Computed values

Calculations on Al on Zr's site next to C on O's site in monoclinic ZrO2 [P21/c] (charge +2, spin 1/2, on the O site with 3 Zr at a mean 2.09 Å, about C1 symmetry, nucleus: O with 1 Al at 1.88 Å and 3 Zr at 2.19 to 2.30 Å, 2.72 Å from the atom with the most spin) with r2SCAN on HSE06 geometries yield a net spin on the atom (in its Voronoi cell) of 0.015 electrons.
Calculations on a Ta atom occupying a Hf lattice site (TaHf) in o-HfO₂ [Pca2₁, no. 29] (charge -1, spin 1, about C1 symmetry, nucleus: Hf with 7 O at 2.05 to 2.23 Å, 3.42 Å from the atom with the most spin, mean of 2 alike) with r2SCAN on HSE06 geometries (remark: the electron may be partly the host's own) yield a net spin on the atom (in its Voronoi cell) of 0.015 electrons.
With r2SCAN on HSE06 geometries, we obtain for Hg on a lattice site (HgGe) in Ge (at the measured lattice, charge 0, spin 1, about C3v symmetry, nucleus: Ge with 3 Ge at 2.43 Å and 1 Hg at 2.50 Å, 2.5 Å from the atom with the most spin) (remark: the ground state is unsure; probably depends on the cell's size; sensitive to the k-mesh) a net spin on the atom (in its Voronoi cell) of 0.004 electrons.
Calculations on a Bi–N defect pair (Bi_Si–Nᵢ) in Si (charge +1, spin 1/2, about Cs symmetry, nucleus: Bi with 4 Si at 2.64 to 2.77 Å, part of the defect, 3.38 Å from the atom with the most spin) with hybrid DFT (HSE06) (remark: sensitive to the k-mesh) yield a net spin on the atom (in its Voronoi cell) of 0.065 electrons, a net s spin on the atom (in its PAW sphere) of 0.030 electrons, a net p spin on the atom (in its PAW sphere) of 0.006 electrons and a net d spin on the atom (in its PAW sphere) of 0.009 electrons.